Simulation summary

* chalcopyrite-type ZnSnSb<sub>2</sub>, Mn<sub>Sn</sub> defect, 25% Mn doping: PBEsol+DMFT max. long-lived d moment (PM state) 4.580 Bohr magnetons, max. d-shell μ<sub>inst</sub> 4.636 Bohr magnetons